Simulation summary

When the (012) surface of BaPbS3 (space group Pnma) is calculated with DFT-r2SCAN (remark: perhaps lowered by a distortion), the surface energy per unit area is 0.18 J/m^2.

When LiSc₂Ag (space group No. 216) is calculated with DFT-r2SCAN, the compression modulus is 55 GPa.

We ran DFT-HSE06 on AsTe₂ (space group No. 14) and found that its computed band gap is 0.00 eV.

We ran DFT-r2SCAN on AuRhS₂ (space group No. 47) and found that its compression modulus is 108 GPa.

We ran r2SCANh on Zn₂Sn₃O₈ (space group No. 12) and found that its computed band gap is 2.96 eV.

We ran DFT-r2SCAN on KCo2As2 (space group I4/mmm) and found that its compression modulus is 53 GPa.

We ran DFT-r2SCAN on Ra₂TiSi₂O₈ (space group No. 100) and found that its ρ is 5.71 g cm⁻³, its energy relative to the most stable decomposition products is -28 meV per atom and its cohesion energy is 6.28 eV per atom.

When the (102) face of K₂NaAgAl₄S₈ (space group No. 19) is calculated with r2SCAN+rVV10, the surface energy per unit area is 0.65 J/m^2.

When CoSc₂RhTe₂ (space group No. 115) is calculated with DFT-r2SCAN, the E_f is -0.98 eV per atom.

When ScPt₃B (space group No. 35) is calculated with DFT-r2SCAN, the average volume per atom is 14.8 Å³ per atom.

We ran DFT-r2SCAN on NaFe₂As₂ (space group No. 139) and found that its E_f is -0.30 eV per atom.

When Be2PH (space group Cmcm) (element: P) is calculated with GIPAW in r2SCAN-L, on the structure from r2SCAN, the ⟨δ_iso⟩ of ³¹P is -538 ppm and the maximum ³¹P shielding span is 33 ppm.

We ran Boltzmann equation in r2SCAN on CaAl2C2 (space group P-3m1) (temperature: 300) and found that its isotropic average of the lattice thermal conductivity at room temperature at the r2SCAN level is 29.0 W m-1 K-1, its smallest principal value of the lattice thermal conductivity tensor at room temperature from the Boltzmann transport equation with r²SCAN is 19.19 W m-1 K-1, its ratio of κL in the most conductive direction to that in the least conductive at room temperature (Boltzmann transport, r²SCAN) is 1.77, its ⟨Γ/ω⟩ (phonon BTE, r2SCAN, 300 K) is 0.74 % and its wave-like tunneling fraction of the lattice thermal conductivity at room temperature from the Boltzmann transport equation with r2SCAN is 0.48 %.

We ran DFT-PBEsol on MgCuGe (space group F-43m) and found that its net spin moment is 0.00 Bohr magnetons per atom.

We ran perturbation theory (r2SCAN) on MgSn₄Te₅ (space group No. 12) (temperature: 600, bands: hse06, carriers: holes, doping: 19) and found that its high-frequency dielectric constant used as input to AMSET is 31.5.

When TlRhSe₂ (space group No. 166) is calculated with DFT-r2SCAN, the E_f is -0.47 eV per atom.

We ran r2SCAN's bands fitted to HSE06's (with spin-orbit coupling) on OsW₂Te₄ (space group No. 2) (temperature: 600, bands: hse06, carriers: electrons, doping: 19) and found that its Eg used (HSE06+SOC) is 0.40 eV.

When YBi5Ti3MoO18 (space group P1) is calculated with DD-r2SCANH with spin-orbit coupling, the computed band gap is 3.21 eV.

When Ag₂V₂Te₃ (space group No. 194) (temperature: 300) is calculated with Boltzmann equation in the hybrid HSE06 (remark: without scattering by spins), the average κL at room temperature (HSE06, BTE) is 0.93 W m-1 K-1, the κL along the lowest-κ direction at room temperature (HSE06, BTE) is 0.84 W m-1 K-1 and the ratio of maximum to minimum directional lattice thermal conductivity at room temperature from the Boltzmann transport equation with HSE06 is 1.32.

When Cr₁₂O₁₇S (space group No. 5) is calculated with r2SCAN+U, the modulus of rigidity (G) is 114 GPa and the Young modulus is 291 GPa.

We ran HSE06+D3 on Ag2MgGeTe4 (space group I-4) and found that its average volume per atom is 30.3 Å³ per atom.

We ran HSE06 with spin-orbit coupling where it matters, at 300 K on GaAlGeSiAs₂ (space group No. 156) and found that its HSE06 electron DOS mass is 1.75 m_e.

We ran a learned potential, on a structure that the potential relaxed and DFT didn't on NaBi3S5 (space group P-1) and found that its MLIP-relaxed volume (no DFT relaxation) is 25.86 Å³ per atom, its ΔEf with both energy and relaxation from an ML potential instead of DFT is -0.480 eV per atom and its machine-learned force field energy above the hull of competing phases (MLFF-optimised geometry, not optimised by DFT) is 37 meV per atom.

We ran Boltzmann equation in r2SCAN, with Pt's mass set to 70 on PtGa₂O₅ (space group No. 12) (temperature: 300, mass of: Pt, mass: 70.0) and found that its average lattice thermal conductivity at room temperature (BTE, r2SCAN) with the atomic mass of one element changed is 16.55 W m-1 K-1, its phonon thermal conductivity κph in the highest-κ direction at room temperature, from the Boltzmann equation with r2SCAN and a modified mass for one element is 27.60 W m-1 K-1, its κ_lat along the lowest-conductivity axis (T = 300 K, BTE, r²SCAN, mass of one atomic species changed) is 7.67 W m-1 K-1, its r2SCAN-BTE phonon thermal conductivity anisotropy factor (highest/lowest direction) at room temperature after changing the atomic mass of one element is 3.60, its r2SCAN BTE isotope-pure κph at room temperature, averaged over directions, with one element assigned a different mass is 16.68 W m-1 K-1 and its average frequency-normalised phonon broadening at room temperature from Boltzmann transport in r2SCAN with a modified mass for one element is 1.11 %.

We ran derived from Berry phases for the Born charges (r2SCAN) on GaMo₄Se₄S₄ (space group No. 216) and found that its average Born effective charge of Mo is 0.45 e.

When orthorhombic Y2W3O12 (space group Pbcn) is calculated with DD-r2SCANH with spin-orbit coupling, the computed band gap is 8.40 eV.

When the (110) surface of Ba2YBiO6 (space group C2/m) is calculated with DFT-r2SCAN, the surface energy per unit area is 1.04 J/m^2.

We ran Boltzmann equation in r2SCAN on Al3CrS6 (space group R3) and found that its wave-like tunneling fraction of the lattice thermal conductivity at room temperature from the Boltzmann transport equation with r2SCAN is 5.05 % and its ⟨Γ/ω⟩ (phonon BTE, r2SCAN, 300 K) is 1.39 %.

We ran r2SCAN, Reuss's bound at 300 K on TmCoC2 (space group Amm2) and found that its Reuss bulk modulus KR at room temperature (r2SCAN) is 171.1 GPa.

When Cu₂Ga₂SeS₃ (space group No. 5) is calculated with DFT-HSE06, the Nv*K* (electrons, HSE06) is 0.9, the smallest principal electron effective mass (HSE06) is 0.18 m_e, the HSE06 electron effective mass along the heaviest direction is 0.19 m_e, the minimum vertical separation between the two lowest conduction bands near the CBM (HSE06) is 1 eV, the assured electron complexity factor (HSE06) is 0.9 and the assured conduction-band density of states effective mass at the HSE06 level is 0.18 m_e.

When the (111) face of Laves phase KBi₂ is calculated with DFT-r2SCAN, the electron work function is 2.64 eV.

We ran DFT-r2SCAN on the (112̄4) face of NiAs-type barium oxide and found that its surface energy per unit area is 0.63 J/m^2.